rVV10 gives a two-dimensional structure of NbTe8Zr3 (R-3m) (2 layers) (remark: doubtful) a workfunction of 4.9 eV.
HSE06 gives neutral V_Ir in In4IrLa (Pmma) (24-atom cell, from the pure elements) (remark: doubtful: it includes the strain energy of another functional's geometry) a ΔEf of 1.8 eV.
HSE06 gives AgLa2Si (P2_1/m) an electronic density of states near the Fermi level (within about 0.4 eV) of 0.755 states/eV per atom.
r2SCAN predicts that AlGa4InO12Sc2 (C2) has a ΔHf of -2.6 eV per atom.
r2SCAN gives a (100) slab of Cu2La2O5 (C2/m) (12.2 Å film) (remark: doubtful) a workfunction of 4.4 eV.
HSE06 predicts that CrTa3W4 (P4/mmm) (remark: doubtful: it includes the strain energy of another functional's geometry) has a ΔHf of 0.1 eV per atom.
PBEsol predicts that a neutral Cd interstitial in CdHgZn6Te8 (Cm) (32-atom cell, from the pure elements) has a ΔEf of 0.8 eV.
r2SCAN gives AlCu2Ga2Sc (Cccm) (remark: doubtful: the cell and its end members may not have kept one structure) a ΔE_mix vs. P6/mmm ScCu2Al3 and P6/mmm ScCu2Ga3 of -14.12 meV atom⁻¹.
MACE-MPA-0 (machine-learned potential) predicts that Li3MgPd18W2 (I4mm) has a bulk modulus of 130 GPa.
LDA gives a (0001) slab of Pd2Sn3 (P6_3/mmc) (13.0 Å film) a calculated energy band gap of 0.0 eV.
MACE-MPA-0 (machine-learned potential) gives Cl substituting for C in Ti3AlC2 (P63/mmc) (1 in 16) a substitutional energy of 1.9 eV.
r2SCAN predicts that neutral As_Ga (next to 1 As and 3 Sb) in As2Ga4InSb3 (Cm) (30-atom cell, from the pure elements) (remark: doubtful: it includes the strain energy of another functional's geometry) has a ΔEf of 1.9 eV.